1. N3Y4Zn in #194: r²SCAN (remark: the magnetic order is undecided) highest magnetic moment on any atom 0.11 Bohr magnetons, saturation magnetization 0.06 T, spin polarization ratio at the Fermi energy (absolute value) 28 %
2. Ge53Re in #216: r²SCAN highest magnetic moment on any atom 0.51 Bohr magnetons, saturation magnetization 0.01 T, spin polarization ratio at the Fermi energy (absolute value) 81 %, energetic preference for ferromagnetism over the lowest-lying alternative ordering 10 meV per magnetic atom